{"formula": "zincblende Ge0.5Si0.5", "case": "Ir-for-Si substitution, ordered cell, defect charge +1", "xc": "DFT-PBEsol", "remark": "from a small supercell, whose images affect the defect strongly", "direction-independent on-site spring constant k of iridium [eV/Å²]": 16.7}